Simulation summary

Within PBEsol ΔSCF on r2SCAN+rVV10 geometries, an F atom (in F3Si; bonded to Si, and to Hf of the surface) of reacted SiF4 (split into F3Si (on Hf and O) and F (on Hf)) on fluorinated m-HfO$_2$(001) with 7.6 bridging F/nm² (coverage 0.95 × 10¹⁴ cm⁻²) (remark: its lab check passed, but had no case like this; one of several forms of this termination; the surface is metastable, as it has a lower form; other products may be lower) is found to have a F 1s BE (vs. E$_{vac}$ of the adsorbate-free surface, one-point calibration to experiment) of 693.60 eV.
An F atom (in a molecule with no bond to the surface; bonded to Br) of intact adsorbed BrF3 on α-cristobalite SiO$_2$ (101) with silanol number α$_{OH}$ = 4.9 nm⁻² (single silanols) (coverage 0.61 × 10¹⁴ cm⁻²) was studied in HSE06 ΔSCF on r2SCAN+rVV10 geometries (remark: its lab check passed, but had no case like this; less sure, as electrons probably drifted into a level that the hole pulls down), where its F 1s BE (vs. E$_{vac}$ of the adsorbate-free surface, one-point calibration to experiment) equals 692.29 eV.
An F atom (in F5W; bonded to W, and to Al of the surface; F-W 2.00 Å, F-surface Al 1.99 Å) of reacted WF6 (split into F5W (on Al and O) and F (on Al)) on pristine surface of amorphous Al$_2$O$_3$ (coverage 0.90 × 10¹⁴ cm⁻²) was studied in HSE06 ΔSCF on r2SCAN+rVV10 geometries (remark: its lab check passed, but had no case like this; one small patch, and a learned potential made the glass; other products may be lower; less sure, as electrons probably drifted into a level that the hole pulls down), where its F 1s BE (vs. E$_{vac}$ of the adsorbate-free surface, one-point calibration to experiment) equals 691.59 eV.
Within HSE06 ΔSCF on r2SCAN+rVV10 geometries, an F atom (bonded to C; one of 3 alike) of intact adsorbed CF4 on bare monoclinic ZrO2(-111) (coverage 0.75 per nm²) (remark: its lab check passed, but had no case like this) is found to have a F 1s BE (vs. E$_{vac}$ of the adsorbate-free surface, one-point calibration to experiment) of 695.17 eV.
Within HSE06 ΔSCF on r2SCAN+rVV10 geometries, an F atom (bonded to C; one of 6 alike) of intact adsorbed hexafluoroacetylacetone (enol) on clean Cu$_2$O(111) (coverage 0.81 × 10¹⁴ cm⁻²) (remark: its lab check passed, but had no case like this; another termination may be more stable; the surface is metastable, as it has a lower form; includes a rearrangement of the slab; at best metastable, as a reacted form is lower; less sure, as electrons probably drifted into a level that the hole pulls down) is found to have a F 1s BE (vs. E$_{vac}$ of the adsorbate-free surface, one-point calibration to experiment) of 692.53 eV.
An F atom (bonded to C, and to Mo of the surface; one of 2 alike) of intact adsorbed CF2 on clean (110) surface of molybdenum (coverage 0.89 × 10¹⁴ cm⁻²) was studied in PBEsol ΔSCF on r2SCAN+rVV10 geometries (remark: its lab check passed, but had no case like this; at best metastable, as a reacted form is lower), where its F 1s core-level binding energy (CLBE, Fermi-level reference, aligned to one measured peak) equals 686.10 eV.
Within PBEsol ΔSCF on HSE06 geometries, an added F atom (bonded to 1 Al at 1.91 Å and 1 Hf at 2.12 Å with an angle of 139°; 0.1 Å into the amorphous Al2O3 from the interface) at an O vacancy with added F (charge +1; 0.1 Å into the amorphous Al2O3 from the interface) in a stack of amorphous HfO2 on amorphous Al2O3 (remark: atoms' shifts narrowly missed their lab check; one small model of the interface; includes a wider rearrangement of the stack; atoms move off their sites) is found to have a core-level F 1s binding energy (on a scale that puts the mean O 1s line of the amorphous Al2O3 at 531 eV, calibrated to one measured line of each element) of 685.10 eV.
Within r2SCAN ΔSCF on r2SCAN+rVV10 geometries, an F atom (bonded to Ge of the surface; one of 2 alike) of reacted F2 (split into 2 × F (on Ge)) on dimerized Ge(100) (2×1) fully covered by OH/H pairs, one per dimer, with the OH groups in line along one side of the row (coverage 0.78 × 10¹⁴ cm⁻²) (remark: other products may be lower) is found to have a F 1s BE (vs. E$_{vac}$ of the adsorbate-free surface, one-point calibration to experiment) of 689.12 eV.
Within r2SCAN ΔSCF on r2SCAN+rVV10 geometries, an F atom (bonded to B, and to Ga of the surface) of intact adsorbed BF3 on clean GaN(10$\bar{1}$0) (coverage 1.01 × 10¹⁴ cm⁻²) (remark: its lab check passed, but had no case like this; partly dissociated, with a bond stretched by over 18%) is found to have a F 1s BE (vs. E$_{vac}$ of the adsorbate-free surface, one-point calibration to experiment) of 690.79 eV.
Within HSE06 ΔSCF on r2SCAN+rVV10 geometries, an F atom (in F3S; bonded to S; F-S 1.75 Å; one of 2 alike) of reacted SF6 (split into F3S (on Ge), F (on Ge) and 2 × F (on Si)) on pristine Si$_{0.5}$Ge$_{0.5}$(100) with buckled dimers in a p(2×2) arrangement (coverage 0.82 × 10¹⁴ cm⁻²) (remark: its lab check passed, but had no case like this; one random arrangement of the alloy; other products may be lower) is found to have a F 1s BE (vs. E$_{vac}$ of the adsorbate-free surface, one-point calibration to experiment) of 688.89 eV.
Within HSE06 ΔSCF on r2SCAN+rVV10 geometries, an F atom (in F3S, which has no bond to the surface; bonded to S; F-S 1.58 Å) of reacted SF6 (split into F3S (with no bond to the surface), F (on In), F (on As) and F (on Ga)) on clean In$_{0.5}$Ga$_{0.5}$As(110) (coverage 0.69 × 10¹⁴ cm⁻²) (remark: its lab check passed, but had no case like this; the alloy is an ordered stand-in; other products may be lower; less sure, as electrons probably drifted into a level that the hole pulls down) is found to have a F 1s BE (vs. E$_{vac}$ of the adsorbate-free surface, one-point calibration to experiment) of 692.81 eV.
Within r2SCAN ΔSCF on r2SCAN+rVV10 geometries, an F atom (bonded to Cl, and to Ti of the surface) of intact adsorbed ClF3 on surface-hydroxylated anatase TiO$_2$(001) (4.7 OH_t/nm²) (coverage 0.78 × 10¹⁴ cm⁻²) (remark: its lab check passed, but had no case like this; the real surface's full reconstruction is left out; partly dissociated, with a bond stretched by over 18%; less sure, as electrons probably drifted into a level that the hole pulls down) is found to have a F 1s BE (vs. E$_{vac}$ of the adsorbate-free surface, one-point calibration to experiment) of 691.57 eV.